Ga7AlAs8 (F-43m), La on Ga's site, an ordered alloy, on the 4a site with 4 As neighbours at a mean 2.46 Å by DD-RSH-CAM -> d$_{NN}$(La–As) at q = 0 2.77 Å, La off-site displacement, q = 0 1.10 Å